First-principles data

Ca<sub>3</sub>Ga<sub>2</sub>Sb<sub>4</sub> (space group No. 58) / r²SCAN+rVV10 / calculated band gap E<sub>g</sub> 0.00 eV
La<sub>4</sub>SnAs<sub>2</sub>Se (space group No. 10) / HSE06 / calculated band gap E<sub>g</sub> 0.00 eV
PbBiFeTiO<sub>6</sub> (space group No. 44) / HSE06 / calculated band gap E<sub>g</sub> 2.80 eV
InSn2VCl8 (space group P-1) / HSE06 / calculated band gap E<sub>g</sub> 2.18 eV
K<sub>2</sub>ZrRe<sub>2</sub>N<sub>6</sub> (space group No. 12) / HSE06 / calculated band gap E<sub>g</sub> 1.42 eV
Sr<sub>5</sub>Ge<sub>2</sub>P<sub>6</sub> (space group No. 55) / HSE06 / calculated band gap E<sub>g</sub> 0.65 eV
CrIrO<sub>4</sub> (space group No. 13) / HSE06 / calculated band gap E<sub>g</sub> 0.00 eV
RaSrCaMoO<sub>6</sub> (space group No. 216) / HSE06 / calculated band gap E<sub>g</sub> 3.44 eV
C<sub>7</sub>H<sub>19</sub>Cl<sub>2</sub>N<sub>3</sub>OPtS (space group No. 9) / HSE06 / calculated band gap E<sub>g</sub> 4.28 eV
kappa-Ga<sub>2</sub>O<sub>3</sub> / GW (G₀W₀@r²SCAN) / calculated band gap E<sub>g</sub> 4.96 eV [lab value: band gap = 4.9 eV (κ)]
Ca2ZnMoO6 (space group P21/c) / HSE06 / calculated band gap E<sub>g</sub> 3.76 eV
AlB<sub>2</sub> (space group No. 191) / r2SCAN / calculated band gap E<sub>g</sub> 0.00 eV
Fr<sub>6</sub>I<sub>2</sub>Cl<sub>3</sub> (space group No. 12) / r²SCAN+rVV10 / calculated band gap E<sub>g</sub> 0.00 eV
HgOsCl<sub>6</sub> (space group No. 15) / r²SCAN+rVV10 / calculated band gap E<sub>g</sub> 0.81 eV
Cs<sub>4</sub>SrSn<sub>3</sub>Se<sub>9</sub> (space group No. 146) / HSE06 / calculated band gap E<sub>g</sub> 2.63 eV
Ni<sub>3</sub>PtGe<sub>2</sub> (space group No. 99) / HSE06 / calculated band gap E<sub>g</sub> 0.00 eV